Computed values

lanthanum magnesium oxide La₄Mg₃O₉ (Cmc2₁, #36) by HSE06 → volume per atom 13.6 Å3/atom